DFT results

Compound  Symmetry  Case  Functional  Result
Mg3CuAl3Ge2  P-62m, hexagonal  -  optB88-vdW  density of electronic states g(E) within roughly 0.2 eV on either side of the Fermi level 0.296 states/eV per atom
PbGeTe4  I422  +0.5% biaxial strain in the (001) plane  r²SCAN+SOC  density of electronic states g(E) within roughly 0.2 eV on either side of the Fermi level 0.134 states/eV per atom; E(ε) − E(0) 0.393 meV per atom; avg. in-plane stress (+ = tension) 0.417 GPa
Hg5S4Se  I4/mmm  -  LDA  density of electronic states g(E) within roughly 0.2 eV on either side of the Fermi level 0.454 states/eV per atom
CoNi5  P4/mmm, tetragonal  -  r²SCAN+rVV10  density of electronic states g(E) within roughly 0.2 eV on either side of the Fermi level 1.062 states/eV per atom; spin polarisation in the vicinity of the Fermi level -75.60 %; maximum local spin moment 1.985 μB
Ba2AuCu  Amm2, orthorhombic  -  HSEsol+SOC  density of electronic states g(E) within roughly 0.2 eV on either side of the Fermi level 0.626 states/eV per atom; mean Fermi speed 4.461 10⁵ m/s
Ti3TaAl2N2  P3m1, trigonal  -  OFR2  density of electronic states g(E) within roughly 0.2 eV on either side of the Fermi level 0.432 states/eV per atom
RhPd  R-3m  -  r2SCAN  density of electronic states g(E) within roughly 0.2 eV on either side of the Fermi level 1.639 states/eV per atom; mean Fermi speed 3.860 10⁵ m/s; direction-averaged ωp 7.622 eV; Drude ħω_p (ab-plane component) 7.612 eV; Drude plasma frequency for light polarized along c 7.642 eV; orientation-averaged ρλ product 4.236 10⁻¹⁶ Ω m²
MgPtZnIn  F-43m, cubic  -  HSE06  density of electronic states g(E) within roughly 0.2 eV on either side of the Fermi level 0.231 states/eV per atom; mean Fermi speed 13.61 10⁵ m/s